Within DFT-r2SCAN, the (001) surface plane of CoCaN in P4_2/mmc (remark: may be polar) is found to have a surface energy per unit area of 1.70 J m-2. The (112) surface of CsHfO2F in P4/mmm was studied in r²SCAN+rVV10, where its surface energy per unit area equals 0.71 J m-2. The (110) surface plane of Co2LiSi in Fm-3m (spin-paired calculation) was studied in DFT-r2SCAN, where its surface energy per unit area equals 2.27 J m-2. The (011) surface plane of IrBa3 in Cmcm was studied in r²SCAN+rVV10, where its surface energy per unit area equals 0.34 J m-2.